According to TASK, Mg at the Ga site near the Al0.25Ga0.75N(0001) interface with Al2O3 on top (Ga-face Al0.25Ga0.75N(0001)/Al2O3, interface no. 1, 3.5 Å on the Al0.25Ga0.75N side) (remark: one site in one model; shallow levels aren't counted) has a lowest-energy charge state with the Fermi level at the Al0.25Ga0.75N valence band edge of 0.00 e and a most stable defect charge when the Fermi energy is at the bottom of the Al0.25Ga0.75N conduction band of -1 e.

According to HSE06 hybrid DFT, an Se-for-N substitution at a dangling-bond N back-bonded to two Si, near the Si3N4/Al0.25Ga0.75N interface on the polar faces (3.3 Å into the a-Si3N4 layer from interface 1 with the (0001) metal face of Al0.25Ga0.75N) (remark: one site in one model; shallow levels aren't counted; the carrier is trapped on other atoms nearby) has a lowest-energy charge state with the Fermi level at the Al0.25Ga0.75N valence band edge of 2 e and a most stable defect charge when the Fermi energy is at the bottom of the Al0.25Ga0.75N conduction band of 0.00 e.